1. AgZnCdAlS4 [I-4]: DFT-LDA bulk elastic modulus 79 GPa
2. Ag2HgSI2 [Cmc21]: DFT-LDA (remark: doubtful: it includes the strain energy of another functional's geometry) enthalpy of formation -0.32 eV/atom
3. Mg3N8Si3Y2 [Pm], neutral Y_i defect, 32-atom cell, from the pure elements: GGA-PBEsol defect formation energy 2.42 eV
4. Au4Cu2Zn3 [C2/m]: r2SCAN+SOC (remark: doubtful: it includes the strain energy of another functional's geometry) enthalpy of formation -0.16 eV/atom